DFT results

Within DFT-PBE, Ni3PtGeSi3 (Pm, No. 6) (-1.5% [001] uniaxial strain) is found to have a unit-cell parameter a of 5.329 angstrom, a unit cell dimension b of 3.495 angstrom, a unit cell dimension c of 5.739 angstrom, a ρ_calc of 8.204 g/cm3, an average distance from each atom to its closest neighbor of 2.337 angstrom and a d_min(Ge–first shell) of 2.322 angstrom.